First-principles data

Calculations on NaIO2F2 (Cmcm) with DFT (r2SCAN) yield a m_e* (DOS) of 6.4 m0, a CB effective density of states at room temperature of 4e+20 cm⁻³, a gap to the next-higher conduction band of 0.18 eV, a hole mass of 2.9 m0, a hole DOS effective mass of 15 m0 and an effective density of states for holes at room temperature of 1.5e+21 cm⁻³.